full-Heusler TiCo2Ge, -1% biaxial strain in the (110) plane by PBEsol+DMFT => theoretical E_gap 0.00 eV
trigonal AlBP2 (space group P3m1) by TM => theoretical E_gap 0.40 eV